Simulation summary

crystal & space group & system & method & remark & result \\
\hline
gas-phase dissociation BBr3(NCMe)⁺ → BBr3⁺ + MeCN & - & NCMe: acetonitrile & ωB97M-V//ωB97X-D3(BJ) & not checked against measurements & dissociation energy at 0 K 2.03 eV \\
bare (111) face of copper & - & reaction RuCp2 → C10H9Ru* + H* (by C-H scission; RuCp2 = bis(cyclopentadienyl)ruthenium) at a full inhibitor layer of pyridine (bound by pyridine → C5H4N* + ½ H2; 4.7 per nm²), slab cell with a surface area of 1.48 nm² & rev-vdW-DF2//r2SCAN+rVV10 & not checked against measurements; from a constrained structure, not a true saddle; the inhibitors move aside, over an unknown barrier & transition-state energy (relative to the separated reactants) 4.21 eV; activation barrier (from the adsorbed state) 4.73 eV; shift of the transition-state energy by the inhibitor (inhibited less uninhibited surface, each at its best site) 3.75 eV \\
beta-Si3N4 & - & interstitial oxygen atom (O_i) & HSE & - & distance from the O atom to its nearest neighbour, N (charge +2) 1.42 Å; distance from the O atom to its nearest neighbour, N (charge +1) 1.29 Å; distance from the O atom to its nearest neighbour, N (charge 0) 1.50 Å; distance from the O atom to its nearest neighbour, Si (charge -2) 1.75 Å \\
MoOCl4* → MoOCl3* + Cl* on Mo(110) with 5.3 × 10¹⁴ Cl atoms/cm² present beforehand & - & lateral cell area: 1.12 nm² & harmonic transition-state theory on RPBE//rev-vdW-DF2 & the layer rearranges into a higher form than its reference, and a lower one may exist & log10 of the reaction probability per collision from the gas (300 °C, if the layer doesn't block it) 0.0 \\
the second transition state in the aqueous cleavage of the Si-N bond of Si(NH2)2F-NHSiH3 (a cluster model of silicon nitride) by HF2⁻ with NH4⁺ & - & 3 further explicit waters, etchant at 1 mol/L, its parts already together, associative path; at this point: H transfer & ωB97M-V/SMD//B3LYP-D4 & - & Si-N Wiberg bond order (bond to the leaving group) 0.83; intrinsic atomic orbital charge on the central Si 1.88 e; intrinsic atomic orbital charge on the leaving N -1.17 e \\
the reaction 9/13 Al3Ta(s) + Al(CH3)3(g) → 10/13 Al4C3(s) + 9/13 TaC(s) + 9/2 H2(g) & - & - & rev-vdW-DF2 & this method missed its lab check, putting depositions too far uphill & electronic reaction energy -0.05 eV; reaction free energy with each gas at 1 bar (200 °C) -2.27 eV; reaction free energy with each gas at 1 bar (300 °C) -2.56 eV; reaction free energy with each gas at 1 bar (400 °C) -2.87 eV \\
corundum (Al2O3) & - & substitutional iron on the aluminum site (Fe_Al), spin state with total moment 5 μB for defect charge 0 and 4 μB for defect charge -1 & DD-r2SCAN & - & mass-weighted displacement ΔQ between the charge states (0/-1) 1.11 amu^½ Å; largest displacement of an atom between the charge states (0/-1) 0.10 Å \\
CH3CH(CH3)OH(ad) → CH3CH(CH3)O(ad) + H(ad) on EtCp/Ru(0001) (EtCp precoverage 1.9 × 10¹⁴ cm⁻²) & - & lateral cell area: 1.59 nm² & rev-vdW-DF2 & - & O-H distance in the transition state (breaking bond) 1.41 Å; magnitude of the transition state's imaginary frequency (rigid slab) 1110 cm-1; net Bader charge on the adsorbate in the transition state -0.40 e; zero-point correction to the forward barrier -0.22 eV \\
clean (100) facet of TiN & - & ordered monolayer of the phosphonic acid C12H27O3P (R-PO(OH)2 → RPO3* + H2, R = dodecyl), Γ = 3.2 molecules nm⁻², 2/cell & r2SCAN+rVV10 on rev-vdW-DF2 geometries & this kind of calculation missed its lab check; such changes were mostly too negative & change in work function on coating 0.91 eV \\
gas-phase reaction between MoOCl4 and SiH2Cl2 yielding the addition product Mo(SiH2ClO)Cl5 & - & - & transition-state theory with Eckart tunneling on ωB97M-V//ωB97X-D3(BJ) & not checked against measurements; may be far slower at low pressure & log10 of the reaction probability per collision (100 °C, high-pressure limit) -22.4; log10 of the reaction probability per collision (200 °C, high-pressure limit) -18.9; log10 of the reaction probability per collision (300 °C, high-pressure limit) -16.6; log10 of the reaction probability per collision (400 °C, high-pressure limit) -15.0 \\
Cl_O defect in a-In-Ga-O (In/Ga = 1/1) & - & O site with Ga–O = 1.83 Å and In–O = 2.09, 2.10 Å before defect formation, EF = E_CBM, chemical potentials from ½Cl2 and ½O2 & HISS & a learned potential made the glass; not checked against measurements; one site in one model; the ion has left its site, so it's more like an interstitial near a neutral vacancy & formation energy (charge -1) 2.86 eV \\
HfO2/SiO2 on Si0.75Ge0.25(001) strained to Si & - & O atom (bonded to 2 Si at 1.61 to 1.68 Å with an angle of 139°; 1.6 Å from the defect's centre; 0.2 Å into the Si0.75Ge0.25 from the Si0.75Ge0.25/SiO2 interface at the channel's upper face) at a Si dangling bond (backed by one Ge, one O and one Si) (charge +1; 0.9 Å into the Si0.75Ge0.25 from the Si0.75Ge0.25/SiO2 interface at the channel's upper face) in a stack & HSE & one small model of the interface; the alloy is an ordered stand-in & intrinsic-atomic-orbital (IAO) charge of O (ground state) -0.86 e \\
formation of surface-bound Al(CH3CH(CH2)CH3)Br and CH3CH(CH2)CH3 species from adsorbed Al(CH3CH(CH2)CH3)2Br on the (111) face of Al3Sc terminated by aluminum and scandium & - & - & harmonic transition-state theory on optB88-vdW//rev-vdW-DF2 & the same calculation in rev-vdW-DF2 missed its lab check on barriers & log10 of the forward rate constant in s⁻¹ (200 °C) 5.5; log10 of the forward rate constant in s⁻¹ (300 °C) 6.7; log10 of the forward rate constant in s⁻¹ (400 °C) 7.6; log10 of the backward rate constant in s⁻¹ (300 °C, per site at unit coverages) 6.6; log10 of the reaction probability per collision from the gas (300 °C) 0.0 \\
substitutional point defect N_B in an unsupported h-BN monolayer & - & - & HSE & such values missed their lab check & transition level above valence band (+1/0) 1.29 eV; transition level relative to the vacuum level (+1/0) -5.28 eV; transition level above valence band (0/-1) 5.79 eV; transition level relative to the vacuum level (0/-1) -0.78 eV \\
polar orthorhombic (Pca21) HfO2 with Zr on 25% of the cation sites, with the dopants filling adjacent cation planes in turn, normal to the polar phase's c axis & - & stress-free, Hf24Zr8O64 cell & r2SCAN+rVV10 & - & effective coordination number of Zr 6.8; mean bond length of Zr 2.145 Å; effective coordination number of Hf 6.8; mean bond length of Hf 2.133 Å; effective coordination number of O 3.4; mean bond length of O 2.134 Å \\
aqueous cleavage of the Si-H bond of SiH-H on an edge of a ten-atom cage cut from silicon and capped with H, as on a (100) face (a cluster model of silicon) by F⁻ & - & 3 additional explicit H₂O, etchant at 1 mol L⁻¹, associative reaction path & PBE0-D3(BJ)/SMD//B3LYP-D4 & this method missed its lab check & Gibbs energy barrier at 25 °C (largest rise from the reactants or any minimum reached first) 113.4 kJ/mol; log10 of the Eyring rate per bond in s⁻¹ (25 °C, 1 mol/L of etchant) -7.1 \\
amorphous InZnO_x (In/Zn = 1/5) & - & In atom (with a share of the trapped electrons; neighbours O at 2.09, 2.22, 2.23 and 2.31 Å; nearest metal In at 2.80 Å; 2.11 Å from the defect) at an O vacancy holding one H (charge -1; as H on metal; the missing O was bonded to 3 In; nearest metals In at 2.1 Å, In at 2.1 Å, In at 2.3 Å, In at 3.5 Å and Zn at 3.5 Å) & r²SCAN & a learned potential made the glass; it may ionize in a larger cell; metals trap two of the electrons, and in HSE06 such forms are almost never as stable as charge +1 & gain of s electrons in the atom's sphere (relative to the same atom without the defect) 0.10 \\
single PtSe2 sheet on a polar monolayer Ga2Se3 substrate of the α-In2Se3 structure type & - & 1x1 on 1x1, misfit strain in the polar layer, its P away from PtSe2, 6-coordinate side at the interface & HSE06 on r2SCAN+rVV10 geometries & not checked against measurements & theoretical band gap 1.38 eV \\
bixbyite In2O3 & Ia-3 & Nb on In's site, C2-symmetric In site, charge +2, no free-carrier scattering & PBEsol (partly with r2SCAN force constants) + T-matrix and Boltzmann transport & the same calculation in r2SCAN missed its lab check on dopants that give free carriers; the defect's scattering is probably a little low & threshold defect concentration (lowering the lattice thermal conductivity at 300 K by 10%) 1.2e+20 cm⁻³ \\
sinoite (Si2N2O) & - & substitutional phosphorus on the silicon site (P_Si), charge -2, spin 1/2, about C1 symmetry, nucleus: P with 1 O at 1.63 Å and 1 N at 1.76 Å, part of the defect and with the most spin & HSE & this charge is never the stable one; the isotropic part lacks core polarization & isotropic ³¹P hyperfine coupling a 272 MHz; axial ³¹P hyperfine coupling b (A∥ = a + 2b) 300 MHz \\
IrF3 + H channel of gas-phase IrHF3 dissociation & - & - & PBE0-D3(BJ)//ωB97X-D3(BJ) & not checked against measurements & bond dissociation energy at 0 K 2.44 eV \\
Ti(CH3)/C54-TiSi2(111) (Si-terminated) & - & - & r2SCAN+rVV10//rev-vdW-DF2 & the same calculation in rev-vdW-DF2 missed its lab check & formation energy (against Ti(s), CH4(g) and H2(g)) -0.17 eV \\
Si at the Cu(111)/Ta2N(0001) coincidence interface (trigonal Ta2N, Ta-terminated) & - & 0.72 nm² of interface per solute atom, surface cell ratio 13:9, relative rotation 13.9°, residual Ta2N strain -1.2% / -1.2% & r²SCAN & this method missed its lab check; an idealized interface, with no sites tried inside the Ta2N; the conductor would break within itself first & Rice-Wang change in the work of separation per solute atom (negative if embrittling) (solute on the Ta2N fracture surface) 0.07 eV; change in the work of separation per area (solute on the Ta2N fracture surface) 0.02 J/m² \\
Mo_4 cluster on monolayer MoTe2 & - & adsorption only, no surface reaction & rev-vdW-DF2 & the same calculation in r2SCAN+rVV10 missed its lab check & energy of the heaped or upright form less the flat-lying form -0.54 eV \\